| Formula | Space group | System | Method | Remark | Result |
|---|---|---|---|---|---|
| B$_3$N$_2$Sb | Fmm2 | - | SOGGA | doubtful: it includes the strain energy of another functional's geometry | formation energy from the elements -0.03 eV atom⁻¹ |
| TlInAl2Po4 | P4/mcc | - | PET-MAD-S 1.6 (machine-learned potential) | - | highest Γ-point phonon frequency of the simulation cell 325.6 cm⁻¹; energy relative to the I422 ordering -1.574 meV per atom |
| YInGaScN$_4$ | Pm | - | AM05 | doubtful: it includes the strain energy of another functional's geometry | formation energy from the elements -0.83 eV atom⁻¹ |
| Ni$_2$PdTiGe$_2$ | P4mm | - | DFT (PBEsol) | - | softest optical mode frequency at q = 0 (negative if unstable) 83.06 cm⁻¹ |
| InZnAgSe$_3$ | Cm | - | WC | doubtful: it includes the strain energy of another functional's geometry | formation energy from the elements -0.45 eV atom⁻¹ |
| PtCs$_2$TeO$_6$ | P$\bar{3}$m1 | - | DFT (PBEsol) | - | calculated bandgap 2.76 eV |
| calcium hydride fluoride | F$\bar{4}$3m | - | HSE06+BSE | - | E$_b$ (lowest direct exciton) 1.871 eV; lowest dipole-allowed exciton energy 4.722 eV; strong-absorption edge at α = 10 × 10⁴ cm⁻¹ 4.508 eV; reflectivity at 589 nm 7.576 %; refractive index at 589 nm 1.760 |
| C$_6$H$_8$B$_2$O$_4$ | P$\bar{1}$ | ε$_{biax}$ = +1.2% in the (010) plane | N12-SX | - | calculated minimum direct energy gap 4.440 eV |
| PdV$_4$ | Fmmm | - | HSE06 hybrid DFT | - | calculated bandgap 0.00 eV |
| AgAu$_5$Sb | P4/mmm | ε$_{biax}$ = -1.5% in the (100) plane | vdW-DF | - | N(E) within ~0.2 eV of E$_F$ 0.391 states/eV per atom; strain energy per atom 1.842 meV per atom; average in-plane stress (tensile positive) -0.964 GPa |
| Y2Mn3NiSi4 | P-4m2 | - | DFT (PBEsol) | - | V/N 14.9 Å³ per atom |
| C$_6$H$_8$P$_2$O$_4$S | P2$_1$/m | - | HSE06+D3 | - | calculated bandgap 2.03 eV |